Simulation summary

Formula & Symmetry & System & Theory & Remark & ΔE$_{f}$ [eV] \\
\hline
Zr$_{3}$RuZn$_{2}$ & P$\bar{3}$m1 & neutral Zn$_{\mathrm{Ru}}$, 36-atom simulation cell, with respect to the elemental phases & r2SCAN+SOC & doubtful: it includes the strain energy of another functional's geometry & 0.40 \\